{"compound": "clean (110)-oriented RuAl surface", "system": "O atom (in CO; bonded to C; one of 2 alike) of reacted W(CO)6 (split into C4O4W (on Al and Ru) and 2 × CO (on Ru)), coverage 1.00 per nm²", "method": "PBEsol ΔSCF on r2SCAN+rVV10 geometries", "remark": "its lab check passed, but had no case like this; other products may be lower", "O 1s core-level binding energy relative to EF (calibrated against one experimental peak) [eV]": 531.75}
{"compound": "amorphous In-Ga oxide (In:Ga = 1:1)", "system": "Ga atom (bonded to 4 O; 3.53 Å from the defect) at an O vacancy holding one H (charge -1; as H on metal; the missing O was bonded to 1 In and 2 Ga; nearest metals Ga at 1.9 Å, Ga at 2.1 Å, In at 2.2 Å, In at 3.5 Å and Ga at 3.7 Å)", "method": "r2SCAN", "remark": "such values missed their lab check; a learned potential made the glass; metals trap two of the electrons, and in HSE06 such forms are almost never as stable as charge +1; the sign means little, as η is near 1", "C_Q(⁷¹Ga) [MHz]": 12.9, "ηQ": 0.90}
{"compound": "a-InGaZnO4 (low density, 5.24 g/cc)", "system": "Zn atom (with a share of the trapped electrons; neighbours O at 2.01, 2.18 and 2.45 Å; nearest metal Ga at 2.50 Å; 1.44 Å from the defect) at an O vacancy (charge 0; the missing O was bonded to 2 Ga and 1 Zn; nearest metals Zn at 1.4 Å, Ga at 1.7 Å, Ga at 2.8 Å, Ga at 3.6 Å and In at 3.7 Å)", "method": "LAK on r2SCAN geometries", "remark": "such values missed their lab check; a learned potential made the glass", "⁶⁷Zn quadrupole coupling constant (C_Q) [MHz]": -30.6, "ηQ": 0.81}
{"compound": "tetragonal Ti2N", "space_group": "#136", "system": "vacancy-assisted Pt migration, on Ti's site, paired with a vacancy of Ti", "method": "PBEsol on r2SCAN geometries", "remark": "not checked against measurements; activation energies built on it missed their lab check", "Em in the (001) plane [eV]": 2.27, "upper limit on the migration energy for diffusion in all three dimensions [eV]": 2.33, "energy of the highest solute–vacancy exchange transition state above the lowest-energy solute–vacancy pair [eV]": 1.19}